Simulation summary

the reaction CCHCCHCHO* → CCHCCHCO* + H* on Ru(0001); rev-vdW-DF2; d_TS(C-H), breaking bond 1.53 angstrom; ν_imag of the transition state (magnitude, slab frozen) 695 cm^-1; net Bader charge of the adsorbate at the transition state -1.38 e; ΔE_ZPE‡ for the forward reaction -0.16 eV
decomposition of surface-bound CH4 to surface-bound CH3 and hydrogen adatom on Ir(211); rev-vdW-DF2; d_TS(C-H), breaking bond 1.43 angstrom; ν_imag of the transition state (magnitude, slab frozen) 819 cm^-1; net Bader charge of the adsorbate at the transition state 0.02 e; ΔE_ZPE‡ for the forward reaction -0.10 eV
cyclo[CCHCHCHCHCH]* + O* → cyclo[CCCHCHCHCH]* + OH* on Rh(211); rev-vdW-DF2; d_TS(C-H), breaking bond 1.41 angstrom; forming H-O bond distance at the TS 1.29 angstrom; ν_imag of the transition state (magnitude, slab frozen) 1592 cm^-1; net Bader charge of the adsorbate at the transition state -0.94 e; ΔE_ZPE‡ for the forward reaction -0.17 eV
CH3CC(ads) → CH2CC(ads) + H(ads) on CoSi(100) with mixed Co/Si termination; rev-vdW-DF2; d_TS(C-H), breaking bond 1.76 angstrom; ν_imag of the transition state (magnitude, slab frozen) 608 cm^-1; net Bader charge of the adsorbate at the transition state -1.26 e; ΔE_ZPE‡ for the forward reaction -0.16 eV
the reaction CH3CH2CH3* → CH3CH2CH2* + H* on Si-terminated NbSi2(10-12); rev-vdW-DF2; d_TS(C-H), breaking bond 1.64 angstrom; ν_imag of the transition state (magnitude, slab frozen) 771 cm^-1; net Bader charge of the adsorbate at the transition state -0.49 e; ΔE_ZPE‡ for the forward reaction -0.15 eV
the reaction CH2CHCHC* → CHCHCHC* + H* on Si-terminated C49-TiSi2(021) (axes a < c < b); rev-vdW-DF2; d_TS(C-H), breaking bond 1.50 angstrom; ν_imag of the transition state (magnitude, slab frozen) 1059 cm^-1; net Bader charge of the adsorbate at the transition state -2.61 e; ΔE_ZPE‡ for the forward reaction -0.15 eV
loss of one H atom from adsorbed CH3CCH2 to the surface, forming CH3CCH* and H*, on Al-terminated Al3Ti(110); rev-vdW-DF2; d_TS(C-H), breaking bond 1.64 angstrom; ν_imag of the transition state (magnitude, slab frozen) 701 cm^-1; net Bader charge of the adsorbate at the transition state -2.09 e; ΔE_ZPE‡ for the forward reaction -0.17 eV
the reaction Mo((CH3)3CN)2(N(CH3)2)2* + O* → Mo(CH3C(CH2)(CH3)N)((CH3)3CN)(N(CH3)2)2* + OH* on Mo(110) precovered with 4.6 O per nm², 1.75 nm² cell; rev-vdW-DF2; d_TS(C-H), breaking bond 1.55 angstrom; forming H-O bond distance at the TS 1.11 angstrom; ν_imag of the transition state (magnitude, slab frozen) 722 cm^-1; net Bader charge of the adsorbate at the transition state -2.35 e; ΔE_ZPE‡ for the forward reaction -0.15 eV
CH3CH(CH2)NC(CH2)N(ads) → CH3C(CH2)NC(CH2)N(ads) + H(ads) on NiSi(111) with mixed Ni/Si termination; rev-vdW-DF2 (remark: a much lower path may exist); d_TS(C-H), breaking bond 1.46 angstrom; ν_imag of the transition state (magnitude, slab frozen) 551 cm^-1; net Bader charge of the adsorbate at the transition state -2.80 e; ΔE_ZPE‡ for the forward reaction -0.19 eV
(CH3)3CN* → CH3C(CH2)(CH3)N* + H* on the Si-terminated (10-11) surface of hexagonal MoSi2; rev-vdW-DF2 (remark: the surface itself rearranges); d_TS(C-H), breaking bond 1.64 angstrom; ν_imag of the transition state (magnitude, slab frozen) 935 cm^-1; net Bader charge of the adsorbate at the transition state -1.74 e; ΔE_ZPE‡ for the forward reaction -0.17 eV
reaction CH3* → CH2* + H* on Al-terminated RuAl(100) precovered with 5.6 CH3 per nm², lateral cell area: 1.07 nm²; rev-vdW-DF2; d_TS(C-H), breaking bond 1.53 angstrom; ν_imag of the transition state (magnitude, slab frozen) 1282 cm^-1; net Bader charge of the adsorbate at the transition state -1.15 e; ΔE_ZPE‡ for the forward reaction -0.17 eV
decomposition of surface-bound CH2CCH to surface-bound CH2CC and hydrogen adatom on Cu(111); rev-vdW-DF2; d_TS(C-H), breaking bond 1.52 angstrom; ν_imag of the transition state (magnitude, slab frozen) 1112 cm^-1; net Bader charge of the adsorbate at the transition state -0.67 e; ΔE_ZPE‡ for the forward reaction -0.17 eV
CH2NH(ads) → CHNH(ads) + H(ads) on CoAl(110) with mixed Al/Co termination; rev-vdW-DF2; d_TS(C-H), breaking bond 1.53 angstrom; ν_imag of the transition state (magnitude, slab frozen) 664 cm^-1; net Bader charge of the adsorbate at the transition state -1.01 e; ΔE_ZPE‡ for the forward reaction -0.09 eV
reaction CH3NC(CH3)NC* + O* → CH2NC(CH3)NC* + OH* on the Ni(111) surface; rev-vdW-DF2; d_TS(C-H), breaking bond 1.56 angstrom; forming H-O bond distance at the TS 1.10 angstrom; ν_imag of the transition state (magnitude, slab frozen) 869 cm^-1; net Bader charge of the adsorbate at the transition state -1.17 e; ΔE_ZPE‡ for the forward reaction -0.16 eV
CH3CHCH(ads) → CH3CCH(ads) + H(ads) on CoSi2(110) with mixed Co/Si termination; rev-vdW-DF2; d_TS(C-H), breaking bond 1.42 angstrom; ν_imag of the transition state (magnitude, slab frozen) 432 cm^-1; net Bader charge of the adsorbate at the transition state -1.42 e; ΔE_ZPE‡ for the forward reaction -0.14 eV
reaction Mo((CH3)3CN)2* → Mo(CH3C(CH2)(CH3)N)((CH3)3CN)* + H* on Mo/N-terminated β-Mo2N(001); rev-vdW-DF2; d_TS(C-H), breaking bond 1.61 angstrom; ν_imag of the transition state (magnitude, slab frozen) 1011 cm^-1; net Bader charge of the adsorbate at the transition state -1.16 e; ΔE_ZPE‡ for the forward reaction -0.16 eV